{"formula": "Pca2_1 ZrO2 (010) slab in vacuum (4 cation layers)", "case": "polar axis ∥ c, double-sided H2O adsorption at 2 per 27 Å² per face", "xc": "r2SCAN+rVV10", "remark": "not checked against measurements; it may have no barrier to the lower form; only metastable", "d_1,2 (cation layers numbered from the surface, mean of both surfaces) [Å]": 2.321, "d_2,3 (cation layers numbered from the surface, mean of both surfaces) [Å]": 2.704}
{"formula": "hexagonal TiB2", "sg": "P6/mmm", "case": "point defect Si_{B}", "xc": "PBEsol on r2SCAN geometries", "remark": "not checked against measurements; may not be converged with the cell's size", "heat of solution of silicon (references: bulk Si and bulk B) [eV]": 3.01}
{"formula": "SiH2I* → SiHI* + H* on Ni/Si-terminated NiSi(111)", "xc": "optB88-vdW//rev-vdW-DF2", "remark": "the same calculation in rev-vdW-DF2 missed its lab check", "energy barrier for the surface reaction from the adsorbed initial state [eV]": 0.62}
{"formula": "ruthenium cluster (n = 2) on a monolayer WS2 support", "case": "lowest total energy among the structures sampled, no cluster-surface reaction", "xc": "HSE06+D3(BJ)//r2SCAN+rVV10", "remark": "the same calculation in r2SCAN+rVV10 missed its lab check; rests on an intact structure that is metastable against reacting with the surface", "energy gain per atom on clustering of isolated adatoms (positive if clustering is favourable) [eV]": 0.21, "energy to remove one atom from the cluster as an isolated adatom [eV]": 0.42, "E_bind per atom, free-atom reference (positive = stable) [eV]": 2.66}
{"formula": "O + K system (two neutral atoms in free space)", "case": "spin-polarized (unrestricted), lowest state found", "xc": "scalar-relativistic r2SCAN", "number of excess majority-spin electrons at a distance of 1.4 Å": 1, "number of excess majority-spin electrons at a distance of 1.5 Å": 1, "number of excess majority-spin electrons at a distance of 1.6 Å": 1, "number of excess majority-spin electrons at a distance of 1.8 Å": 1}
{"formula": "pristine Rh(111)", "case": "surface Rh atom (bonded to 9 Rh, and to C of the adsorbate; 0.1 Å above the adsorbate-free surface's top heavy atom; one of 2 alike) beside intact adsorbed C2H2, adsorption density 1.01 nm⁻²", "xc": "RPBE ΔSCF on r2SCAN+rVV10 geometries", "Rh 3d5/2 BE (vs. E_F, one-point calibration to experiment) [eV]": 307.11, "Rh 3d5/2 core-level shift with respect to the substrate line [eV]": -0.11}
{"formula": "SiH3CH2CHCH2* → CH2CHCH2* + SiH3* over the Si-terminated (011) facet of IrSi (b < a < c)", "xc": "RPBE//rev-vdW-DF2", "remark": "not checked against measurements; a pose with a barely broken bond is lower", "reaction energy with each species adsorbed separately [eV]": -1.17}
{"formula": "one H atom on free-standing pristine graphene", "xc": "HSE06-D3(BJ) on r2SCAN+rVV10 geometries", "remark": "barely checked against measurements", "E_bind at the global-minimum site (free-atom reference, bound states positive) [eV]": 0.77, "energy relative to ½ H2 (at its deepest site) [eV]": 1.49}